At the r2SCAN meta-GGA level, an In atom (bonded to 6 O at 2.07 to 2.33 Å) in non-crystalline In–Ga–Zn oxide with [In]:[Ga]:[Zn] = 3:2:1 (pristine, quenched model 6) (remark: such values missed their lab check, which had only other elements; a learned potential made the glass) shows a nuclear quadrupole interaction constant C_Q(¹¹⁵In) of 176 MHz and a quadrupolar asymmetry parameter ηQ of 0.56.

According to harmonic transition-state theory on r2SCAN+rVV10//rev-vdW-DF2, CH3OH* → CH3O* + H* on Mo(321) precovered with 10.8 F/nm² (1.11 nm² of surface per periodic cell) (remark: the same calculation in rev-vdW-DF2 missed its lab check on clean surfaces' barriers; any barrier to entering the layer is left out) has a log10 of the reactive uptake coefficient at 300 °C, excluding site blocking by the layer of -1.6.

At the r2SCAN meta-GGA level, an O atom (bonded to 2 Ga and 1 Zn; 3.59 Å from the defect) at interstitial H (charge +1; as a hydroxyl; nearest metals Ga at 2.4 Å, Ga at 2.5 Å, Ga at 2.6 Å, Zn at 2.9 Å and Zn at 3.1 Å) in amorphous Ga-Zn oxide (Ga:Zn = 1:1) (remark: such values missed their lab check; a learned potential made the glass; includes a lasting rearrangement of the glass) shows a C_Q(¹⁷O) of 5.17 MHz and a quadrupolar asymmetry parameter ηQ of 0.46.

At the DD-r2SCAN level, the C(O)–Y(Hf) pair in ordered Hf0.5Zr0.5O2 [Pc, #7] (alloy with ordered site occupancies, energetically preferred defect structure taken separately for each charge) (remark: the pair may not be bound; not checked against measurements) shows a relaxation volume ΔV_rel of the -2 charge state, Fermi energy at the valence band edge of 13.9 Å³ and a relaxation volume in charge state -2 with the Fermi level at the conduction band minimum of 9.6 Å³.

According to PBEsol on r2SCAN geometries, In diffusion by exchange with a vacancy in Nb4N3 [I4/mmm, #139] (on the Nb sublattice, in a pair with one Nb vacancy) (remark: not checked against measurements; the host rearranges differently round the pair and the lone vacancy) has an Eb(solute–vacancy), with Eb > 0 for attraction of 0.71 eV.

According to r2SCAN+rVV10, the reaction O-H* + O-As(NMe2)2* → (O)2As(NMe2)* + HNMe2 (later ligand exchange; following O-H* + As(NMe2)3 → O-As(NMe2)2* + HNMe2; the grafted As is bonded to one O of the surface) on OH-terminated amorphous SiO2 (4.1 OH nm⁻²) (calculated in a cell of 1.45 square nanometers) (remark: one patch of a glass that a learned potential made; the saddle covers only part of the step) has a saddle-point distance R(H···N) of the bond formed in the reaction of 1.02 Å, a saddle-point distance R(As···O) of the bond formed in the reaction of 2.09 Å, a TS bond length of the scissile O-H bond of 2.25 Å and a TS bond length of the scissile As-N bond of 2.27 Å.

At the ωB97M-V//ωB97X-D3(BJ) level, the oxidative addition NiCl2(g) + SiHCl3(g) → NiH(SiCl3)Cl2(g) (remark: this method missed its lab check on activation energies; the saddle lies below the product; part of the path wasn't followed, so the barrier may be higher; a far lower saddle may exist) shows an activation enthalpy ΔH‡ at 298 K relative to the separated reactants, triplet path of 231.3 kJ mol⁻¹.

At the LAK on r2SCAN geometries level, an In atom (bonded to 5 O; 3.39 Å from the defect) at an O vacancy holding one H (charge +1; as H on metal; the missing O was bonded to 3 In; nearest metals In at 2.0 Å, In at 2.3 Å, In at 2.3 Å, Zn at 3.0 Å and In at 3.4 Å) in amorphous In-Zn-O with In:Zn = 5:1 (remark: such values missed their lab check, which had only other elements; a learned potential made the glass) shows a nuclear quadrupole interaction constant C_Q(¹¹⁵In) of -128 MHz.

At the r2SCAN meta-GGA level, an In atom (bonded to 4 O; to 5 O without the defect; 2.42 Å from the defect) at an O vacancy holding two H (charge +2; as one H on metal and a hydroxyl; the missing O was bonded to 2 In and 1 Ga; nearest metals Ga at 1.8 Å, In at 2.3 Å, In at 2.4 Å, Zn at 3.4 Å and Zn at 3.7 Å) in non-crystalline In–Ga–Zn oxide with [In]:[Ga]:[Zn] = 5:1:6 (remark: not checked against measurements; a learned potential made the glass; without the cell's charged background, about 0.2 eV higher per unit of positive charge; with the core hole its sign may differ) shows an initial-state In 1s core-level binding energy shift relative to the In average in the defect-free film of 0.47 eV and an In 1s BE shift (initial state only, same atom, defective minus pristine) of 0.47 eV.

According to r2SCAN+rVV10//rev-vdW-DF2, solid Ag3(C5HF6N2)3 (C5HF6N2 has SMILES FC(F)(F)c1cc(C(F)(F)F)[n-]n1) (disordered molecular crystal modeled as ordered, space group P-1, 2 formula units in the primitive cell) (remark: the same calculation in rev-vdW-DF2 missed its lab check on differences between like compounds; melting and decomposition are ignored; a very soft mode may overstate the entropy and pressure) has a base-10 logarithm of the vapor pressure in Pa at 25 °C of -15.6, a base-10 logarithm of the vapor pressure in Pa at 100 °C of -8.1, a base-10 logarithm of the vapor pressure in Pa at 150 °C of -4.6, a base-10 logarithm of the vapor pressure in Pa at 200 °C of -1.8 and a temperature giving 1 Torr saturation vapor pressure over the solid of 571 K.

According to r2SCAN meta-GGA, the H(i)–O(i) pair in beta-gallia (net magnetization 1 μB (q = +2), 0 μB (q = +1)) (remark: the pair isn't bound at some charges; from an extrapolated curve; such values missed their lab check) has a reorganization energy in charge state +2, from the optimized geometry of charge state +1 of 1.10 eV and a HR factor, q = +2, starting at the q = +1 geometry of 34.

According to DFT-LDA, perovskite SrZrO3 with 1 Al substituting for Zr and 1 H interstitial per 8 formula units (lowest-energy configuration found, zero stress, space group P1, pseudocubic axes with a ≤ b ≤ c) (remark: not checked against measurements) has a cell length a of 3.988 Å, a unit-cell dimension b of 4.024 Å, a cell parameter along the c axis of 4.056 Å, a volume per formula unit of 65.09 Å³, an average inter-octahedral bond angle at the shared anions of 158.2 deg and a maximum deviation from 90° of the angles between lattice vectors of 0.2 deg.

At the B3LYP-D4/C-PCM level, the second transition state in the aqueous cleavage of the Ge-Si bond of GeH(SiH3)2-SiH3 (a cluster model of SiGe) by OH⁻ with N(CH3)4⁺ (3 further explicit waters, etchant at 1 mol/L, its parts already together, direct path with no adduct; at this point: H transfer) shows a Ge–Si distance to the leaving group of 4.132 Å and a magnitude of the unstable-mode frequency of 1218 cm-1.

At the DD-PBE0 on HSE06 geometries level, the F(O)–Si(Zr) pair in baddeleyite (zirconium oxide) (q = 0, S = 1/2, 4-fold coordinated O site with a mean Zr–O distance of 2.21 Å, approximate C1 symmetry) (remark: this charge is never the stable one) shows a total spin population on the F atoms of 0.05 electrons, a total spin population on the O atoms of 0.30 electrons, a total spin population on the Si atoms of 0.61 electrons and a total spin population on the Zr atoms of 0.04 electrons.

At the RPBE on r2SCAN+rVV10 geometries level, a short-circuited TiN(111)/Hf0.5Zr0.5O2(001)/TiN(111) capacitor with a polar Pca2_1 film and N-terminated electrodes (8 cation planes thick, ordered alloy, rock-salt TiN strained to fit the film, abrupt single-domain model, polarization counted from cubic fluorite, with 1/2 O removed for each outermost cation at its top interface, at the top electrode) (remark: the same calculation in r2SCAN+rVV10 missed its lab check; an electrode reconstructed; includes any change in the interface's bonding) shows an n-type SBH difference between polarization states (away from minus toward the electrode) of -0.26 eV.

At the ωB97M-V/C-PCM//B3LYP-D4 level, the aqueous oxidation of the Si-Si bond of SiH(SiH3)(OH)-SiH3 (a cluster model of silicon) by peracetic acid with HF (3 further explicit waters, etchant at 1 mol/L, its parts already together, multistep oxidation) (remark: this method missed its lab check) shows a Gibbs free energy of the reactant complex relative to the separated reactants at 25 °C of 19.2 kJ mol⁻¹, a ΔG‡(TS1) vs. separated reactants (Si–O formation + H transfer, 25 °C) of 64.4 kJ mol⁻¹, a ΔG(INT) vs. separated reactants (adduct, 25 °C) of 62.9 kJ mol⁻¹, a ΔG‡ of TS2 for Si–O formation with Si–Si cleavage, O–O cleavage and H transfer at 25 °C, measured from the separated reactants of 85.9 kJ mol⁻¹ and a free energy of the product complex with respect to the isolated reactants at 25 °C of -515.9 kJ mol⁻¹.

According to r2SCAN+rVV10, the reaction Si-N + H2 → Si-H + H-N of one molecule with one Si-N bond in a-Si4O5N2 (final state for a typical Si–N bond (1.74 Å), Si coordinated by 2 O and 2 N, leaving N coordinated by 3 Si, angles to the bond 115° and 126°) (remark: a learned potential made the glass) has a Bader charge on the attacked Si atom of 3.10 e, a Bader charge of the leaving nitrogen of -1.99 e, a partial charge (Bader) on the attacking H of the molecule of -0.68 e and a QTAIM charge of the transferred H atom of 0.46 e.

According to ωB97M-V/SMD//B3LYP-D4, aq. HO2⁻ oxidation of Si(SiH3)F2-SiH3 (Si-Si bond, Si cluster model) (1 further explicit water, etchant at 1 mol/L, an alternative to the lowest path found, multistep oxidation) (remark: this method missed its lab check; rough, as a constrained structure stands in for a saddle; with so few waters the barrier may be far off) has a Gibbs free energy barrier at 25 °C (largest rise from the reactants or any preceding minimum) of 27.3 kJ mol⁻¹.

At the optB88-vdW on rev-vdW-DF2 geometries level, an ordered monolayer of the sulfonic acid C10H5F17O3S (R-SO3H → RSO3* + ½ H2, R = 1H,1H,2H,2H-perfluorodecyl) on bare Ru(0001) surface (1-molecule cell, 2.65 molecules/nm²) (remark: not checked against measurements) shows a reaction energy per molecule relative to the uncoated surface and gas-phase molecules (negative = favorable) of -2.90 eV.

According to HSE06 on r2SCAN geometries, an H atom (neighbours Ga at 1.57 Å (which has 3 O), Zn at 2.01 Å (4 O); nearest O at 2.57 and 2.71 Å) at an O vacancy holding one H (charge -1; as H on metal; the missing O was bonded to 2 Ga and 1 Zn; nearest metals Ga at 1.7 Å, Zn at 2.0 Å, Ga at 2.5 Å, Zn at 3.0 Å and Ga at 3.1 Å) in amorphous Ga-Zn oxide (Ga:Zn = 2:1) (remark: such values missed their lab check, which had only other elements; a learned potential made the glass; metals trap two of the electrons) has a ²H NMR quadrupolar coupling parameter C_Q of 0.077 MHz and a quadrupolar asymmetry parameter ηQ of 0.22.

At the r2SCAN meta-GGA level, an O atom (neighbours Ga at 1.91 Å (which has 4 O), Ga at 1.93 Å (5 O), In at 2.05 Å (5 O); 1.44 Å from the defect) at an O vacancy (charge +2; the missing O was bonded to 1 In and 2 Ga; nearest metals Ga at 1.7 Å, Ga at 2.0 Å, In at 2.5 Å, Ga at 3.0 Å and Ga at 3.0 Å) in amorphous In-Ga-O with In:Ga = 1:2 (remark: such values missed their lab check; a learned potential made the glass) shows a C_Q(¹⁷O) of 6.07 MHz and a quadrupolar asymmetry parameter ηQ of 0.61.

At the binary-encounter-Bethe (BEB) theory on G0W0 levels//ωB97X-D3(BJ) level, gaseous SnClBr2 (name: dibromochlorotin) (remark: not checked against measurements) shows an electron kinetic energy at the ionisation cross-section peak (E_peak) of 60 eV.

At the HSE06 on r2SCAN geometries level, an O atom (bonded to 2 In and 3 Zn; 3.10 Å from the defect) at an O vacancy (charge 0; the missing O was bonded to 2 In and 2 Zn; nearest metals Zn at 1.5 Å, Zn at 1.6 Å, In at 2.3 Å, In at 2.6 Å and Zn at 2.9 Å) in amorphous In-Zn-O with In:Zn = 1:2 (remark: such values missed their lab check; a learned potential made the glass; the sign means little, as η is near 1) shows a C_Q(¹⁷O) of -1.84 MHz.

According to r2SCAN meta-GGA, an O atom (bonded to 1 Ga and 2 Zn; 3.04 Å from the defect) at an O vacancy holding one H (charge +1; as H on metal; the missing O was bonded to 1 In and 2 Ga; nearest metals Ga at 1.7 Å, In at 2.7 Å, Ga at 2.9 Å, Ga at 3.0 Å and Zn at 3.1 Å) in non-crystalline In–Ga–Zn oxide with [In]:[Ga]:[Zn] = 1:2:1 (remark: not checked against measurements; a learned potential made the glass; without the cell's charged background, about 0.2 eV higher per unit of positive charge; with the core hole its sign may differ) has an initial-state O 1s core-level binding energy shift relative to the O average in the defect-free film of -0.30 eV and an O 1s BE shift (initial state only, same atom, defective minus pristine) of -0.07 eV.

According to r2SCAN meta-GGA, near-interface V_N, Si3N4 on the polar faces of Al0.25Ga0.75N (5.9 Å into Al0.25Ga0.75N from interface 2, N-face Al0.25Ga0.75N (000-1) / Si3N4, mixed 2 Al, 2 Ga coordination) (remark: one site in one model; shallow levels aren't counted) has a thermodynamically stable charge state for EF at the Al0.25Ga0.75N valence band maximum of 1 e and a favored charge state under n-type-limit conditions, EF = EC of Al0.25Ga0.75N of 0.00 e.

According to HISS, a N(O) center in theta-aluminium oxide (O site in a shell of 4 Al, mean radius 1.93 Å, charge states 0 and -1 with net moments of 1 μB and 0 μB respectively, the 0 state being metastable) (remark: this method missed its lab check) has a charge-state transition level (0/-) referenced to the VBM of 2.63 eV and a charge-state transition level (0/-) under the CBM of 5.20 eV.

According to r2SCAN+rVV10, an isolated Nb adatom on single-layer WSe2 (remark: the adatom is metastable, as it's lower once it enters or rearranges the surface; the program warned about an electronic state) has a nearest Se neighbor distance at the minimum-energy binding site of 2.54 Å, a had at the global-minimum site (zero at the clean surface's outermost atom) of 1.59 Å, a QTAIM (Bader) charge at the minimum-energy site of 0.77 e and an unsigned Hirshfeld spin moment of the adatom in its ground-state adsorption site of 3.13 Bohr magnetons.

According to RPBE//rev-vdW-DF2, the step in which adsorbed CH3C(N)NCH2O and adsorbed O react to give adsorbed CH3C(N)NCHO and adsorbed OH on Cu(111) (remark: not checked against measurements) has a reaction energy with each species adsorbed separately of -1.10 eV.

According to optB86b-vdW on r2SCAN geometries, Bi solute in Ru2Al3 [I4/mmm, #139] (rich limits from the elemental reference phases or the onset of spontaneous vacancy formation, neglecting secondary compound phases) (remark: the same calculation in r2SCAN missed its lab check; this route is in doubt) has an equilibrium activation energy for diffusion by the Ru vacancy mechanism, relative to its most stable site (Ru-rich limit) of 7.55 eV, an equilibrium activation energy for diffusion by the Al vacancy mechanism, relative to its most stable site (Ru-rich limit) of 2.78 eV, an equilibrium activation energy for diffusion by the Ru vacancy mechanism, relative to its most stable site (Al-rich limit) of 3.42 eV and an equilibrium activation energy for diffusion by the Al vacancy mechanism, relative to its most stable site (Al-rich limit) of 4.22 eV.

According to r2SCAN meta-GGA, the Mg(Sc)–Va(O) pair in cubic scandium(III) oxide (lowest formation energy configuration for each q) (remark: the supercell may bias an open shell's anisotropy; not checked against measurements) has a lowest principal value of the force dipole tensor at defect charge q = 0 (positive when it dilates the crystal) of -3.0 eV, a second-largest principal component of the elastic dipole tensor for charge state 0 (positive if the defect expands the lattice) of -1.8 eV and a maximum eigenvalue of the elastic dipole tensor Pij for q = 0 (positive = expansive) of -0.2 eV.

At the RPBE + a Boltzmann size-effect model level, WNi4 [I4/m] (averaged over orientations, single crystal with fully diffuse surfaces) (remark: not checked against measurements; its bulk resistivity comes from a calculation that missed its lab check) shows an electrical resistivity as a 5 nm thin film at 295 K of 44.6 micro-ohm cm, an electrical resistivity as a 10 nm thin film at 295 K of 37.6 micro-ohm cm, an electrical resistivity as a 20 nm thin film at 295 K of 34.1 micro-ohm cm and an electrical resistivity as a 50 nm thin film at 295 K of 32.1 micro-ohm cm.

At the transition-state theory on HSE06-D3(BJ)//r2SCAN+rVV10 level, the ligand transfer F* + AlCl2(CH3) → Cl* + AlFCl(CH3), which hands Cl to a top Zr atom (originally bonded to 6 F) on β-ZrF4 (-111) surface (simulation cell with a 1.80 nm² cross-section parallel to the surface) (remark: r2SCAN+rVV10 missed its lab check on barriers; a higher saddle may lie on the way; the products lie above the transition state) shows a log10 of the first-order rate constant in s⁻¹ for reaction of the adsorbed reactant at 150 °C of 5.6, a log10 of the first-order rate constant in s⁻¹ for reaction of the adsorbed reactant at 250 °C of 7.0 and a log10 of the first-order rate constant in s⁻¹ for reaction of the adsorbed reactant at 350 °C of 8.0.